{"compound": "Ba2SrAu intermetallic", "space_group": "Amm2", "method": "PBEsol", "formation energy [eV atom⁻¹]": -0.32}
{"compound": "CdTa3B8 (cadmium tantalum boride)", "space_group": "P6/mmm", "method": "PBEsol", "formation energy [eV atom⁻¹]": -0.44}
{"compound": "Y2ZrN3 (yttrium zirconium nitride)", "space_group": "P-3m1", "method": "r²SCAN+D3(BJ)", "formation energy [eV atom⁻¹]": -2.06}
{"compound": "BaCaAu2Sb2 (barium calcium gold antimonide)", "space_group": "P-3m1", "method": "r2SCAN", "formation energy [eV atom⁻¹]": -1.01}
{"compound": "CsK2Cl3 (cesium potassium chloride)", "space_group": "P-3m1", "method": "PET-MAD-S 1.6+D3(BJ) (machine-learned potential)", "formation energy [eV atom⁻¹]": -2.31}
{"compound": "ZrCu5P (zirconium copper phosphide)", "space_group": "P4/mmm", "method": "HSE06", "formation energy [eV atom⁻¹]": 0.12}
{"compound": "BaZn3Si", "space_group": "I4mm", "method": "HSE06", "remark": "doubtful: it includes the strain energy of another functional's geometry", "formation energy [eV atom⁻¹]": -0.26}
{"compound": "Ag2CdGeTe2Se2", "space_group": "C2", "method": "MACE-MPA-0 (machine-learned potential)", "formation energy [eV atom⁻¹]": -0.27}
{"compound": "Sc5AlN6 (scandium aluminum nitride)", "space_group": "P2/m", "method": "PBEsol", "formation energy [eV atom⁻¹]": -1.92}
{"compound": "YSc2In2N5", "space_group": "R-3m", "method": "r2SCAN", "formation energy [eV atom⁻¹]": -1.24}
{"compound": "CoNi3Te8 (cobalt nickel telluride)", "space_group": "R-3", "method": "r2SCAN", "formation energy [eV atom⁻¹]": -0.15}
{"compound": "BaHfV2O8 (barium hafnium vanadium oxide)", "space_group": "P-3m1", "method": "r2SCAN", "formation energy [eV atom⁻¹]": -3.16}